Simulation summary

r²SCAN gives KTaO3 in Pm-3m (+0.8% biaxial strain in the (111) plane) a lowest optical-branch frequency at the BZ center (negative for an imaginary mode) of -50.76 cm-1.